Computed values

Within HSE06 on r2SCAN+rVV10 geometries, P42/nmc tetragonal HfO2:(Sc,H), Sc on 6.25% of cation sites, H on 3.12% of anion sites (zero pressure, one Hf30Sc2O62H2 SQS) (remark: not checked against measurements) is found to have a calculated energy gap (counting any defect levels) of 6.01 eV.

Within HSE06+D3(BJ), an O vacancy with added S near the interface of amorphous SiO2 on monolayer MoS2 (1.8 Å into the amorphous SiO2 from interface 1) (remark: one site in one model; includes a wider rearrangement of the stack; not checked against measurements) is found to have an Eb relative to an isolated S atom (positive if bound), EF at the valence-band maximum of monolayer MoS2 of 4.75 eV.

Within HISS, interstitial O near the interface of a-SiO2 on a-InGaZnO4 (interface model 2) (4.0 Å into the amorphous InGaZnO4 from interface 2, bonded to 2 In + 1 Zn at charge +2, bonded to 2 In + 1 Zn at charge -2, Fermi level at the VBM of amorphous InGaZnO4, against O2 molecules) (remark: one site in one model; the defect moves or rebonds away from this site; not converged with the cell's size; its depth differs with its charge; not checked against measurements) is found to have an E_f (q = -1) of 3.23 eV.

Lu incorporated on the Hf sublattice (LuHf) in m-hafnium oxide (charge 0, spin 1/2, about C1 symmetry, nucleus: O with 3 Hf at 2.04 to 2.20 Å, 2.69 Å from the atom with the most spin) was studied in r2SCAN on HSE06 geometries (remark: a lower, rearranged state exists; in a test radical the isotropic part was over 25% off the all-electron value), where its ¹⁷O A_iso equals -14.3 MHz and its ¹⁷O anisotropic hfi parameter (A∥ − a)/2 equals -13.0 MHz.

Al(CH3CH(CH2)CH3)3 adsorbed on Al-terminated θ-CuAl2(001) precovered with 7.1 Cl per nm² (lateral cell area: 1.83 nm²) was studied in rev-vdW-DF2 (remark: this method missed its lab check on clean surfaces; the surface itself rearranges; it may split as it lands; an adsorbed state may be short-lived; it binds differently on the clean surface), where its shift in adsorption energy vs. the clean surface (positive if weaker) equals 0.21 eV.

Within r2SCAN+rVV10, the removal of one surface atom as SiCl(g) on bare 2×2-reconstructed Si(111) containing adatoms and rest atoms, following chlorine adsorption to 1.3 × 10¹⁴ cm⁻² (A = 1.53 nm² per surface cell) (remark: not checked against measurements; an upper bound) is found to have a lowest removal energy found among the sites, with any ligands supplied by the surface of 6.07 eV.

Within r2SCAN on r2SCAN+rVV10 geometries, a C atom (in C3H8N; bonded to 3 H and C) of the adsorbed product of the step Hf(NEtMe)4 → Hf(NEtMe)3* + NEtMe* on bare α-quartz SiO2(0001), closed by siloxane bridges (coverage 0.70 per nm²) (remark: the product may have lower forms) is found to have an initial-state Bader charge of C (no core hole) of -0.02 e, a C Bader charge (core-hole state, incl. hole charge) of -1.12 e and a gain in QTAIM electron population of the adsorbate due to the core hole (exaggerates the charge transfer) of 0.09.

A Ga atom (neighbours O at 1.87, 1.87, 1.89, 2.00 and 2.26 Å; nearest metal Ga at 3.09 Å; 4.48 Å from the defect) at an O vacancy with one H 2.3 Å away (charge 0; as H on metal; the missing O was bonded to 1 In and 2 Ga; the metals nearest to the vacant site are Ga at 1.7 Å, Ga at 2.0 Å, In at 2.2 Å, Zn at 3.1 Å and Ga at 3.2 Å) in amorphous phase of In-Ga-Zn-O with 1:4:1 cation stoichiometry was studied in LAK on r2SCAN geometries (remark: not checked against measurements; a learned potential made the glass; the isotropic part lacks core polarization; this form is never the stable one in HSE06), where its isotropic average Tr(A)/3 of the ⁶⁹Ga hyperfine tensor equals 85.1 MHz, its ⁶⁹Ga principal hyperfine coupling (smallest in magnitude) equals 82.5 MHz, its ⁶⁹Ga hyperfine principal value (intermediate in magnitude) equals 83.0 MHz and its ⁶⁹Ga hyperfine principal value (largest in magnitude) equals 89.7 MHz.